Simulation summary

S2Se2TeZn5 (space group Imm2); Stillinger-Weber (force field); volume: 23 Å³/atom
Ge4TiV (space group F222); MACE-MPA-0 (machine-learned potential); volume: 15 Å³/atom
IrRu (space group P-6m2); SevenNet-0 (machine-learned potential); volume: 14 Å³/atom
GeLa2Ni4Si3 (space group Amm2); PBE; volume: 17 Å³/atom
Ge2O8SiSn (space group P1); MACE-MPA-0 (machine-learned potential); volume: 17 Å³/atom
NbSbTa2 (space group Ama2); LAK; volume: 19 Å³/atom
CdMgSe2 (space group P3m1); PET-OMat-S+D3(BJ) (machine-learned potential); volume: 27 Å³/atom
AgCo4Cu3 (space group P-6m2); EAM (force field); volume: 12 Å³/atom
Hf2ZrSnO8 (space group I-42m); PBE+D3(BJ); volume: 11 Å³/atom
CdGa3InMgO8 (space group R3m); PBEsol; volume: 12 Å³/atom
CGeSi2 (space group P-4m2); PET-OMAD-S (machine-learned potential); volume: 15 Å³/atom
Ge6SiSn5 (space group P31m); r2SCAN; volume: 27 Å³/atom
MoReS3Se (space group Pm); rVV10; volume: 19 Å³/atom
AuBiPtSn (space group P3m1); PBE; volume: 24 Å³/atom
Ge3Si4Sn (space group P-43m); r2SCAN; volume: 23 Å³/atom
Si4TaTi3 (space group Pmmm); PET-OMAD-S (machine-learned potential); volume: 15 Å³/atom